First-principles data

crystal	case	method	r(Cl-Zr) [Å]	chlorine–cobalt bond distance to the surface [Å]	height h above the top non-H atom of the adsorbate-free slab [Å]
pristine cobalt (0001) substrate	Cl atom (bonded to Zr, and to Co of the surface; one of 2 alike) of intact adsorbed ZrCl4, θ = 1.19 nm⁻²	r²SCAN+rVV10	2.49	2.49	2.6